Calculated properties

## NiCu$_{4}$ [I4/m]
DFT-r2SCAN results
density: 9.292 g/cc
average nearest-neighbour interatomic distance: 2.500 Å
a-axis lattice constant: 5.604 Å
cell length c: 3.561 Å
mean distance d$_{avg}$ of the 12 nearest atoms from the Ni site: 2.507 Å

## TiHf$_{2}$B$_{6}$ [P6/mmm]
DFT-HSE06 results
density of states N(E) averaged over approximately E$_{F}$ ± 0.2 eV: 0.096 states/eV per atom